Computed values

Lu2 O5 Rb1 Sc1 (P3m1) / r²SCAN+rVV10 / formation energy from the elements: -3.46 eV atom⁻¹